DFT results

According to r2SCAN, monoclinic MgGa (C2/m) has a DOS(E_F) of 0.32 per eV per atom.
According to r2SCAN, orthorhombic Rh4SnSb (Cmcm) has a DOS(E_F) of 0.70 per eV per atom.
According to r2SCAN, tetragonal Y2Ru3PtSi4 (P-4m2) has a DOS(E_F) of 0.35 per eV per atom.
At the r2SCAN+rVV10 level, Y6SnSi2Te3 (C2/m) shows a DOS(E_F) of 0.14 per eV per atom.
At the r2SCAN level, tetragonal Fe2Pt (I41/amd) shows a DOS(E_F) of 0.64 per eV per atom.
At the r2SCAN+rVV10 level, rock-salt cerium monotelluride shows a DOS(E_F) of 1.01 per eV per atom.
At the r2SCAN level, orthorhombic Ca3Pt2Zn9 (Immm) shows a DOS(E_F) of 0.39 per eV per atom.
At the r2SCAN level, monoclinic PdAuGa2 (P21/m) shows a DOS(E_F) of 0.28 per eV per atom.
According to r2SCAN, monoclinic MgHf3P4 (P2/c) has a DOS(E_F) of 0.32 per eV per atom.
According to r2SCAN, tetragonal BaCa2Ag3 (P4/mmm) has a DOS(E_F) of 0.68 per eV per atom.
According to r2SCAN, tetragonal LaAu2Sn2 (P4/nmm) has a DOS(E_F) of 0.40 per eV per atom.
At the r2SCAN level, Ba4Zn6F19 (I23) shows a DOS(E_F) of 0.073 per eV per atom.